Computed values

Formula & Symmetry & System & Method & Surface energy of the most stable facet and termination in the Zr-rich limit [J/m^2] \\
\hline
hexagonal Zr$_{5}$CuBi$_{3}$ & P6$_{3}$/mcm & rich: Zr & r²SCAN+rVV10 & 1.27 \\